1. Hf$_{5}$Zr$_{4}$C [R$\bar{3}$m], treated as non-magnetic: DFT (r2SCAN) cell volume per atom 21.0 Å3/atom
2. Ca$_{3}$Ni$_{5}$Ga [P$\bar{1}$], treated as non-magnetic: DFT (r2SCAN) cell volume per atom 15.7 Å3/atom